First-principles data

1. gaseous Co(CO)2(NO)(PH3)⁺, doublet, cation of: dicarbonyl(nitrosyl)(phosphine)cobalt: ωB97X-D3(BJ) widest C–Co–N angle 114 degrees, θ_min(C–Co–P) 101 degrees, widest C–Co–P angle 103 degrees, θ(N–Co–P) 134 degrees
2. gaseous Co(CO)3(NO)⁻, doublet, anion of: tricarbonyl(nitrosyl)cobalt: ωB97X-D3(BJ) widest C–Co–N angle 114 degrees